SrCa3Hf4O12 (space group Pm)
functional: Hartree-Fock
calculated widest gap in the density of states around EF: 14.68 eV
calculated gap between the highest occupied and lowest unoccupied levels: 14.68 eV

Ti6Ga2C (space group P-62m), titanium-site niobium (14-fold site), on 1 of 18 sublattice sites
functional: HSE12s
DOS within ~0.4 eV of EF: 0.475 states/eV per atom

AgCd2GaSe4 (space group Fmm2)
functional: PBEsol
electron band mass: 0.04 m0

2H-SiC (space group P63mc), Au substituting for Si, 2.78% Au
functional: r²SCAN
remark: doubtful
total magnetization of the cell: 3 μ_B

Ta2MoN3 (space group P-6m2), nitrogen-site arsenic (next to 6 Ta), on 1 of 12 sublattice sites
functional: r²SCAN+rVV10+SOC
substitution energy: 5.4 eV

La2Au3Ag (space group Fmmm), gold-site indium (site 1 of 2), on 1 of 18 sublattice sites
functional: SG4
DOS within ~0.4 eV of EF: 0.725 states/eV per atom

BaAl4SeS6 (space group P1), mid pair
functional: HSE06
remark: doubtful: the reference from which the result counts may be unsound
energy change ΔE on forming the pair from isolated defects: -0.042 eV

sodium trithiophosphate (space group Cmc2_1)
functional: HSE06
calculated widest gap in the density of states around EF: 4.069 eV
calculated gap between the highest occupied and lowest unoccupied levels: 4.069 eV

Hf4Co7Ge6 (space group Im-3m), cobalt-site nickel (6-fold site), on 1 of 14 sublattice sites
functional: HSE06
DOS within ~0.4 eV of EF: 0.364 states/eV per atom

TaSi3C4 (space group Amm2), neutral silicon vacancy (site 1 of 2), supercell of 32 atoms
functional: vdW-DF-cx
DOS within ~0.4 eV of EF: 0.104 states/eV per atom

D022 vanadium trialuminide, aluminum-site gold (site 2 of 2), on 1 of 27 sublattice sites
functional: HSE06
substitution energy: 0.5 eV

BaFeN3 (space group C2/m), (010) surface, 4.4 Å film
functional: PBEsol
surface formation energy: 0.5 J/m2